Calculated properties

SrPt2In3 [Cmcm], (110) surface, 20.2 Å film
functional: r²SCAN+SOC
remark: doubtful: it includes the strain energy of another functional's geometry
surface energy: 0.85 J/m2

YNiGeSi [Cmcm], (001) slab, 6.0 Å thick film
functional: PET-OMat-S (machine-learned potential)
surface energy: 1.23 J/m2

CaPdCuGa [R3m], (11$\bar{2}$0) slab, 17.1 Å thick film
functional: r²SCAN+SOC
remark: doubtful: it includes the strain energy of another functional's geometry
surface energy: 1.14 J/m2

Sc$_4$Au$_2$AgGa [R$\bar{3}$m], (11$\bar{2}$0) slab, 4.7 Å thick film
functional: DFT (r2SCAN)
surface energy: 1.22 J/m2

Sr$_4$PbS$_5$ [I4/m], (110) slab, 13.3 Å thick film
functional: hybrid DFT (HSE06)
surface energy: 0.64 J/m2

Pd$_5$In$_2$Ge [Pbam], (100) slab, 8.4 Å thick film
functional: r²SCAN+SOC
remark: doubtful: it includes the strain energy of another functional's geometry
surface energy: 1.04 J/m2

V$_5$Mo [Cmmm], (100) slab, 4.2 Å thick film
functional: PET-MAD-S 1.6 (machine-learned potential)
surface energy: 2.78 J/m2

Hf2CuGe [P21/m], (010) surface, 11.2 Å film
functional: DFT (r2SCAN)
surface energy: 2.10 J/m2